Computed values

With DFT-r2SCAN, we obtain for CaAg2Ga5 [Immm] an average volume per atom of 19.4 Å^3/atom. Calculations on Al₂Mg₉Sr [I4₁/amd] with DFT-r2SCAN yield an average volume per atom of 23.8 Å^3/atom.